Calculated properties

DFT (PBE) run on B1 lead sulfide, (110) facet, 10.6-Å-thick slab finished: electron affinity = 4.28 eV; vs lab value: PbS (Fm-3m): electron affinity 4.6 eV (300 K)
DFT (PBEsol) run on orthorhombic AlIn2AsSb2 in Imm2, (010) facet, 6.6-Å-thick slab (remark: doubtful: it includes the strain energy of another functional's geometry) finished: surface energy per unit area = 0.51 J m-2
HSE06+D3(BJ) run on tetragonal In2BAlN4 in I-4 finished: computed maximum bandgap in the neighbourhood of the Fermi energy = 2.605 eV, computed energy separation between the highest filled and lowest empty states = 2.605 eV
DFT (PBE) run on orthorhombic LiNaC2 in Imm2, (100) facet, 4.1-Å-thick slab finished: electron affinity = 0.89 eV
r2SCAN meta-GGA run on Cs3Cd2PbF9 in P-3m1 finished: m_h* (harmonic average over directions) = 1.139 m_0, enthalpy of mixing ΔH_mix from the Pm-3m end members CsPbF3 and CsCdF3 = -2.695 meV per atom
r2SCAN meta-GGA run on Sc2Al2SiO8 in C2/m (remark: doubtful: it includes the strain energy of another functional's geometry) finished: ΔH_f = -3.25 eV/atom
DFT (PBE) run on C54 titanium digermanide, (010) facet, 8.7-Å-thick slab finished: density of states within about 0.2 eV of the Fermi energy = 0.552 states/eV per atom
SevenNet-0 (machine-learned potential) run on monoclinic ZnMgO2 in C2/m, substitutional phosphorus on the oxygen site (next to 3 Mg and 3 Zn), 1 out of 16 finished: energy of substitution = 5.64 eV
DFT (PBEsol) run on Na6AsPS8 in P-4 finished: ε_∞ (isotropic average) = 4.540, direction-averaged n(0) = 2.131
DFT (PBE) run on hexagonal NbTaN2 in P-6m2, substitutional vanadium on the tantalum site, 1 out of 9 finished: density of states within about 0.4 eV of the Fermi energy = 0.203 states/eV per atom
PET-OMat-S (machine-learned potential) run on ThB6 in Pm-3m, Hf substituting for Th, 1 in 4 finished: energy of substitution = 2.93 eV
HSE06@PBE run on tetragonal Na4SnS4 (sodium tetrathiostannate) in P-42_1c, (001) facet, 10.5-Å-thick slab finished: computed direct band gap = 3.036 eV
r2SCAN meta-GGA run on orthorhombic Sn3GeO8 in Cmmm, neutral oxygen vacancy (site 1 of 3), 24-atom supercell, elemental reference states (remark: doubtful: it includes the strain energy of another functional's geometry) finished: defect formation enthalpy ΔH_f = 4.52 eV
DFT (PBEsol) run on trigonal NiLiOS in P3m1, (11-20) facet, 6.0-Å-thick slab finished: work function φ = 4.98 eV
HSE03 run on C, B substituting for C in a sheet, 3.12% B finished: computed energy separation between the highest filled and lowest empty states = 0.000 eV
r2SCAN meta-GGA run on AlB2-type titanium diboride, neutral titanium vacancy, supercell size: 24 atoms, chemical potential limit: B-rich finished: defect formation enthalpy ΔH_f = 2.22 eV